Calculated properties

Calculations on Y5Cu2Sb (I4/mcm, no. 140) with r²SCAN yield a DOS at EF with SOC of 0.88 per eV per atom.